Within r2SCAN+rVV10, the etch step (*Si)(*SiH)2SiH + HCl(g) → (*Si)(*SiH)SiHCl + *SiH2 (HCl breaking the Si-Si chain bond) on H/Si(110) at a coverage of one H on every top-layer Si atom (supercell cross-section 1.25 nm²) is found to have a length of the new silicon–chlorine bond in the reaction product of 2.09 Å and a length of the new silicon–hydrogen bond in the reaction product of 1.49 Å.